Formula & Symmetry & Functional & Volume [Å³/atom] \\
\hline
PdNiZnIn & F-43m & DFT-r2SCAN & 14.7 \\
KBiTe2 & R-3m & DFT-HSE06 & 37.1 \\
Cs2AgCl & Cmcm & MACE-MPA-0 (machine-learned potential) & 47.0 \\
TlAlPo2 & I4/mcm & PET-MAD-S 1.6 (machine-learned potential) & 34.7 \\
ScPtNiGa & P63mc & DFT-PBEsol & 15.4 \\
PdPtNi2GeTi & P4mm & DFT-r2SCAN & 14.0 \\
Zr2NbRh & P4/mmm & DFT-r2SCAN & 18.9 \\
Ti5V3C2N2 & Cm & r2SCAN+rVV10 & 11.8 \\
HfZrZn2Ga4 & I4/mmm & DFT-PBEsol & 16.1 \\
HfCo2B2 & I4/mmm & DFT-PBEsol & 9.9 \\
MoSSe & Pmma & r2SCAN+D3(BJ) & 19.2 \\
Ti4SnC2P & P-6m2 & PET-OMat-S (machine-learned potential) & 13.8 \\